Co6Zn3Si2Ge [Cmmm]
functional: r2SCAN
average distance d_avg from Ge to the 8 nearest atoms: 2.369 angstrom